First-principles data

monoclinic indium gallium zinc oxide in #10, F–F complex (F_i–F_O), row-ordered Ga/Zn, charge state 0, at the O site coordinated by 2 Ga (1.89–1.90 Å) and 2 Zn (1.99–2.34 Å)
functional: r²SCAN
q_Bader(O) averaged over 2 atoms 2.9 Å from the defect center: -1.30 e
Bader effective charge of an individual O atom at a distance of 3.1 Å from the defect center: -1.30 e
Bader effective charge of an individual O atom at a distance of 3.2 Å from the defect center: -1.30 e
Bader effective charge of an individual Zn atom at a distance of 3.2 Å from the defect center: 1.38 e
q_Bader(O) averaged over 2 atoms 3.3 Å from the defect center: -1.30 e
Bader effective charge of an individual O atom at a distance of 3.8 Å from the defect center: -1.30 e

gas-phase dissociative electron attachment e⁻ + BH2(OMe) → BH(OMe)⁻ + H
functional: PBE0-D3(BJ)//ωB97X-D3(BJ)
remark: not checked against measurements
thermochemical reaction threshold ΔE(0 K): 4.26 eV